First-principles data

DFT-LDA gives monoclinic Cu₂HfSSe₂ (C2/m, #12) (remark: doubtful: it includes the strain energy of another functional's geometry) an enthalpy of formation of -0.77 eV/atom.